Compound; Symmetry; Method; Magnetic moment per atom [μ_B/atom]
monoclinic AlIrO₆H₆; P2₁; r²SCAN; 0.0
triclinic RuIn₂O₅; P1; r²SCAN; 0.0